According to r²SCAN, Ia-3 In2O3 with 9.5×10²⁰ Pb atoms/cm³ occupying 3.12% of the In positions (ordered neutral dopants, site coordinated by 6 O, undoped-host r2SCAN lattice, point symmetry 2) (remark: not checked against measurements; another form is close in energy, and other methods may prefer it) has a mean nearest-neighbor distance of Pb of 2.248 Å, a shortest nearest-neighbor distance of Pb of 2.189 Å, a longest nearest-neighbor distance of Pb of 2.293 Å, a displacement of Pb from the lattice site of 0.02 Å, a mean nearest-neighbor distance of the replaced atom in the undoped host of 2.189 Å and a mean linear lattice strain if the cell were freed of 0.258 %.